{"formula": "Sr5Al6", "sg": "P-6m2", "case": "neutral Sr vacancy (14-fold site), 33-atom cell, Al-rich", "xc": "HSE", "remark": "doubtful: it includes the strain energy of another functional's geometry", "formation energy [eV]": 1.1}
{"formula": "Mn5Nb4Ta (101)", "sg": "P4/mmm", "case": "thickness t = 5.9 Å", "xc": "r²SCAN", "surface energy σ [J/m2]": 3.4}
{"formula": "GePt2Y", "sg": "P63/mmc", "xc": "HSE", "density of states N(E) averaged over approximately E_F ± 0.4 eV [states/eV per atom]": 0.287}
{"formula": "FePd4Pt4", "sg": "I4/mmm", "xc": "MS1", "density of states N(E) averaged over approximately E_F ± 0.2 eV [states/eV per atom]": 0.955, "spin polarization ratio near the Fermi energy [%]": -6.61, "maximum local spin moment [Bohr magnetons]": 3.503}